Computed values

| Compound | Space group | Case | Theory | Remark | Result |
|---|---|---|---|---|---|
| otherwise H-terminated Al₀.₂₅Ga₀.₇₅N(0001) | - | reaction CH3* + H* → CH4(g) (recombinative desorption) at two neighbouring top atoms (Ga-CH3 and Ga-H), θ(H) = 3/4, in-plane cell area 1.04 nm² | r2SCAN+rVV10 | not checked against measurements; one random arrangement of the alloy | reaction energy to the separated products 2.12 eV; reaction energy with products still adsorbed 2.02 eV; E_des of the gaseous product 0.09 eV |
| aqueous reaction Si(NH₂)₃-N(SiH₃)₂ + HF + HCl (Si–N cleavage, silicon nitride cluster model) | - | associative reaction path, 1 M etchant as a preformed complex, 3 added explicit waters | r2SCAN-D4/SMD//B3LYP-D4 | this method missed its lab check | free energy ΔG at 25 °C of transition state 4 (formation of the Si-F bond) relative to the free reactants -57.6 kJ/mol; G_rel of the 4th intermediate (adduct, 25 °C, separated reactants as reference) -154.7 kJ/mol; ΔG(TS5) vs. separated reactants (2 H transfers, 25 °C) -83.4 kJ/mol; relative free energy ΔG of the adduct IM5 at 25 °C (separated reactants taken as zero) -89.6 kJ/mol; ΔG(TS6, Si–N cleavage) vs. separated reactants at 25 °C -79.1 kJ/mol; ΔG of the product complex vs. separated reactants (25 °C) -185.8 kJ/mol |
| AlFI* → AlF* + I* on Al/Ni-terminated NiAl(110) | - | - | rev-vdW-DF2 | this method puts whole depositions too far uphill | reaction energy for separately adsorbed reactants and products -0.05 eV |
| wurtzite AlN(0001) thin-film capacitor with its top and bottom W(110) electrodes shorted together | - | single-domain film of 8 cation layers, sharp interfaces, bcc W electrodes strained to the film lattice | PBEsol on r2SCAN+rVV10 geometries | not checked against measurements | internal electric field along the film normal (positive along the polarization) 4.7 MV/cm |
| hydroxylated monoclinic ZrO₂(-111) facet bearing 4.5 bridging OH groups per square nanometer | - | reaction O-H* + MoCl5 → O-MoCl4* + HCl at a full inhibitor layer of (dimethylamino)trimethylsilane (bound by SiMe3(NMe2) + H* → SiC3H9* + C2H7N; 3.0 per nm²), 1.33 nm² surface unit cell | HSE06-D3(BJ)//r2SCAN+rVV10 | not checked against measurements; a surface atom is drawn up, over an unknown barrier; other bonds change too | E(separated products) − E(separated reactants) -0.63 eV |
| isolated slab with 6 metal-atom layers built from bulk P21/c HfO₂ in the (-111) orientation | - | 1 substitutional Ba (Hf site, second cation layer) and 1 V_O per 44 Å² supercell, clean slab | PBEsol on r2SCAN+rVV10 geometries | not checked against measurements | solution energy (taking up rock-salt BaO and giving off monoclinic HfO2) 1.601 eV per Ba; ΔE_vac(doped) − ΔE_vac(undoped) with ΔE_vac taken as dopant-side face minus far face -0.56 eV |
| the gas-phase reaction WF5(NHMe) → WF5 + NHMe | - | - | a collision-limit estimate on ωB97M-V//PBE0-D3(BJ) | not checked against measurements | common logarithm of an upper bound on the high-pressure-limit rate constant in s⁻¹ at 200 °C -13.2; common logarithm of an upper bound on the high-pressure-limit rate constant in s⁻¹ at 300 °C -7.4; common logarithm of an upper bound on the high-pressure-limit rate constant in s⁻¹ at 400 °C -3.3 |
| CaNiIn2 | Cmcm | r2SCAN structure, axes a < c < b | r2SCAN + spin-orbit coupling | - | average carrier speed at the Fermi level 6.32 ×10⁵ m/s |
| Ge-doped polar orthorhombic ZrO₂ (Pca2₁) with Ge on 6.25% of cation sites | - | unstressed, one Zr₃₀Ge₂O₆₄ special quasi-random structure, single-domain, long axis labelled 1, positive 3 along the polarization relative to the fluorite parent phase | HSE06 | not checked against measurements | d33 -2.1 pm/V; d31 -8.5 pm/V; d32 -1.9 pm/V; d15 -10.8 pm/V; d24 11.8 pm/V; d33,f (clamped film, along c) -4.40 pm/V |
| tetragonal (P42/nmc) HfO2 with Ti on 6.25% of the cation sites | - | stress-free, one quasi-random Hf30Ti2O64 cell | r2SCAN+rVV10 | this method missed its lab check | total energy difference with respect to the polar Pca2_1 polymorph 62.0 meV per formula unit |
| cubic C | Fd-3m, no. 227 | substitutional Sc impurity (Sc_C), μ_i = μ_i(pure element) for every species | r2SCAN with HSE06 band edges | not converged with the cell's size; not checked against measurements | formation energy for E_F in the middle of the band gap 11.47 eV; most stable charge state with the Fermi level at midgap -1 e |
| cubic Cu | Fm-3m, no. 225 | uniaxial tension along [100] superimposed on a constant hydrostatic tensile stress of 2 GPa, other stress components relaxed, stress and strain relative to the hydrostatic state | PBEsol | past the first instability in r2SCAN | true stress σ at a tensile strain of 42.5% 26.7 GPa |
| Ta_5 cluster on a 1T-HfS₂ monolayer | - | before reaction with the surface | r2SCAN+rVV10 | this method missed its lab check; the program warned about an electronic state | energy of the heaped or upright form less the flat-lying form -1.04 eV |
| homogeneous gas reaction in which HfI₄ and Al(CH₃)₃ swap ligands to yield Hf(CH₃)I₃ and Al(CH₃)₂I | - | - | ωB97X-D3(BJ) | - | entropy of reaction at 298 K and 1 bar 28.4 J/(mol K); zero-point energy correction to the reaction enthalpy -0.6 kJ/mol |
| hexagonal Ru | P6₃/mmc, no. 194 | Mo diffusing by the vacancy mechanism, substituting for Ru, as a complex with a vacant Ru site | PBEsol on r2SCAN geometries | the same calculation in r2SCAN missed its lab check on differences between solutes | E_a for diffusion, equilibrium c_v 5.43 eV; E_a for diffusion at constant c_v 2.38 eV |
| tetragonal niobium arsenide (NbAs) | I4₁md, no. 109 | unsupported (001) film with a thickness of 1.77 nm, made, 12-atomic-layer slab, asymmetric termination, ordered H adsorption on the Nb-terminated top side at a coverage of 8.3 × 10¹⁴ atoms/cm² | r2SCAN | magnetic here, unlike the bulk, perhaps spuriously | H height above the topmost atom of the film 1.15 Å; shortest H–Nb adsorbate–substrate distance 2.08 Å |